B-doped wurtzite AlN with B on 6.25% of cation sites, fully relaxed Al45B3N48 supercell, one special quasi-random structure by r2SCAN (remark: not checked against measurements) -> a lattice parameter 3.075 Å, lattice constant c 4.931 Å
bond-breaking step that turns adsorbed Al(C2H5)2I into adsorbed Al(C2H5)2 plus iodine adatom on Al/Sc-terminated Al3Sc(111) by optB88-vdW//rev-vdW-DF2 (remark: this method puts whole depositions too far uphill; an adsorbate has partly split) -> reaction energy relative to isolated adsorbed species, without coadsorbate interactions -0.04 eV